The reaction In-O + H2O → In-OH + H-O of one molecule with one In-O bond in non-crystalline InGaZnO₄ (minimum over the sampled bonds of this type) was studied in PBE0-D3(BJ) on r2SCAN+rVV10 geometries (remark: the same calculation in r2SCAN+rVV10 missed its lab check on reaction energies; a learned potential made the glass; the search is unsure in glasses with a metal; the attacked bond doesn't fully break), where its reaction energy relative to the gas-phase molecule and the pristine glass (negative = exothermic) equals -0.65 eV.
Within RPBE//rev-vdW-DF2, the reaction Ru(C2H5)Cp(CO)2* + O* → Ru(C2H5)Cp(CO)* + CO2* on Ru(10-15) (remark: this method puts whole depositions too far uphill) is found to have a reaction energy for separately adsorbed reactants and products of -0.65 eV.
Within optB88-vdW//rev-vdW-DF2, the elementary step acac* + O* → CH₃C(O)CHC(CH₂)O* + OH* on the (321) surface of molybdenum (acac: acetylacetonate) (remark: not checked against measurements) is found to have a reaction energy for separately adsorbed reactants and products of 0.20 eV.
Within optB88-vdW//rev-vdW-DF2, the reaction CNH2* → NH2* + C* on Si-terminated C49-TiSi2(021) (axes a < c < b) (remark: not checked against measurements) is found to have a reaction energy for separately adsorbed reactants and products of -1.64 eV.
Within optB88-vdW//rev-vdW-DF2, the H-transfer step from adsorbed CHOH to the Cu(111) surface, CHOH* → HCO* + H* (remark: not checked against measurements) is found to have a reaction energy for separately adsorbed reactants and products of -0.20 eV.
The reaction C (second layer) + Si (top layer) → C (top layer) + Si (second layer) (direct exchange between the top two layers; the two bonded atoms swap places directly, with no adatom or vacancy to help) on clean Si(001)-2×1 at an in-plane strain of −1.5% (2.29 nm² supercell) was studied in rev-vdW-DF2//r2SCAN+rVV10 (remark: not checked against measurements; a bare dimer is flat rather than buckled in some state), where its ΔE_rxn equals -0.16 eV and its ΔE to the best-site product found equals -0.34 eV.
Within rev-vdW-DF2, the reaction of Co(tmeda)Cl₂* with AlH₂* to form Co(tmeda)Cl* and AlH₂Cl* on Al/Co-terminated CoAl(110) (tmeda: tetramethylethylenediamine) (remark: this method puts whole depositions too far uphill) is found to have a reaction energy for separately adsorbed reactants and products of -1.46 eV.
Within rev-vdW-DF2//r2SCAN+rVV10, the reaction [C5H7O2]* + MoO2Cl2 → Cl* + [C5H7O2]MoO2Cl* at a full inhibitor layer of acetylacetone (enol) (bound by Hacac + OH* → C5H7O2* + H2O; 3.6 per nm²), less one molecule per cell, on OH-terminated amorphous Al₂O₃ (7.2 OH nm⁻²) (surface cell area 1.11 nm²) (remark: not checked against measurements; a surface atom is drawn up, over an unknown barrier; one patch of a glass that a learned potential made; the slab has a lower form) is found to have an adsorbed-product state energy with respect to the isolated reactants of -0.10 eV.
Within optB88-vdW//rev-vdW-DF2, H₂* → 2 H* on acac-precovered Ir(111) (3.1 acac/nm²) (1.61 nm² cell, acac: acetylacetonate) (remark: not checked against measurements; an adsorbed state may be short-lived; only a state on top of the layer, and a chemisorbed one may have been missed; it may split as it lands; the layer rearranges into a lower form than its reference; the layer has a lower arrangement that the search missed; the search may have missed a lower arrangement of the layer) is found to have a reaction energy for separately adsorbed reactants and products of -0.53 eV.
The reaction AlMe2(OiPr) → AlC4H10O* + CH3* (AlMe2(OiPr) = isopropoxodimethylaluminium) at a full inhibitor layer of bis(dimethylamino)dimethylsilane (bound by SiMe2(NMe2)2 → SiC4H12N* + C2H6N*; 1.3 per nm²) on pristine W(110) (surface cell area 1.48 nm²) was studied in r2SCAN+rVV10 (remark: not checked against measurements), where its adsorbed-product state energy with respect to the isolated reactants equals -1.19 eV.
the reaction BHCl* → BH* + Cl* on Rh(211) was studied in rev-vdW-DF2 (remark: not checked against measurements), where its reaction energy for separately adsorbed reactants and products equals -0.74 eV.
The reaction O-[C8H11O2Si]* + Ru(EtCp)2 → O-Ru(EtCp)* + [C8H11O2Si]EtCp (Ru(EtCp)2 = bis(ethylcyclopentadienyl)ruthenium) at a full inhibitor layer of trimethoxy(phenyl)silane (bound by SiPh(OMe)3 + H* → SiC8H11O2* + CH4O; 2.1 per nm²), less one molecule per cell, on OH-terminated amorphous SiO₂ (4.1 OH nm⁻²) (surface cell area 1.45 nm²) was studied in optB88-vdW//r2SCAN+rVV10 (remark: not checked against measurements; one patch of a glass that a learned potential made; the reference layer relaxed to a lower form; the slab has a lower form), where its adsorbed-product state energy with respect to the isolated reactants equals 2.56 eV and its ΔE, separated reactants → separated products equals 3.58 eV.
Within RPBE//rev-vdW-DF2, dissociation of adsorbed CH₃NHCH into adsorbed CH₃NHC and an adsorbed H atom on Si-terminated MnP-type RhSi(011) (axes b < a < c) (remark: not checked against measurements) is found to have a reaction energy for separately adsorbed reactants and products of 0.63 eV.
The reaction GeH3* + H* → GeH2* + H2(g) (elimination from an adsorbed fragment; the group's H leaves with the other site's H) at two bonded surface atoms (Si-GeH3 and Si-H) on otherwise H-passivated Si(110) surface (1.25 nm² supercell) was studied in RPBE//r2SCAN+rVV10 (remark: not checked against measurements; the path's product lies well above the lowest), where its ΔE to the non-interacting products (reaction energy) equals 2.01 eV, its ΔE_r to the adsorbed product state, prior to desorption equals 2.03 eV and its desorption energy E_des (gaseous product) equals -0.02 eV.
CH₃N(CH)CH₃* -> CH₃N(CH)CH₂* + H* on δ-Ni₂Si(100) with Ni termination, in the b < a < c setting was studied in r2SCAN+rVV10//rev-vdW-DF2 (remark: not checked against measurements), where its reaction energy for separately adsorbed reactants and products equals 0.05 eV.
Within rev-vdW-DF2//r2SCAN+rVV10, the reaction O-H* + HfCl4 → O-HfCl3* + HCl at a full inhibitor layer of aniline (bound by aniline + OH* → C6H6N* + H2O; 4.2 per nm²), less one molecule per cell, on OH-terminated amorphous HfO₂ (6.7 OH nm⁻²) (surface cell area 1.19 nm²) (remark: not checked against measurements; one patch of a glass that a learned potential made) is found to have a ΔE, separated reactants → separated products of -0.39 eV.
C2* → 2 C* on the Al/Ir-terminated IrAl(110) surface was studied in r2SCAN+rVV10//rev-vdW-DF2 (remark: not checked against measurements), where its reaction energy for separately adsorbed reactants and products equals 1.42 eV.
OCCHCO* → CHCO* + CO* on Co(0001) was studied in RPBE//rev-vdW-DF2 (remark: not checked against measurements), where its reaction energy for separately adsorbed reactants and products equals -0.91 eV.
Within r2SCAN+rVV10, the reaction Ge2H6 → GeH2(GeH3)* + H* (opening one of the surface's Si-Ge bonds) on (2×1)-reconstructed Si₀.₅Ge₀.₅(100) with each dimer atom capped by one H (surface cell area 1.22 nm²) (remark: not checked against measurements; one random arrangement of the alloy) is found to have an adsorbed-product state energy with respect to the isolated reactants of -0.52 eV.